Compound, Theory, Remark, Harmonic free energy of adsorption at 10 Pa (200 °C) [eV], Harmonic free energy of adsorption at 10 Pa (300 °C) [eV], Harmonic free energy of adsorption at 10 Pa (400 °C) [eV]
SiH3N(C(CH3)(NCH(CH3)2))(CH(CH3)2) adsorbed on Ni/Si-terminated NiSi(010) (axes b < a < c), r2SCAN+rVV10//rev-vdW-DF2, "the same calculation in rev-vdW-DF2 missed its lab check on binding energies; a lower, chelated state may have been missed", -1.08, -0.73, -0.39